Simulation summary

[r²SCAN] LaY₃O₄F₄ (space group I4mm) (remark: doubtful: the cell and its end members may not have kept one structure): energy of mixing from YOF and LaOF in the P4/nmm structure = 19.33 meV/atom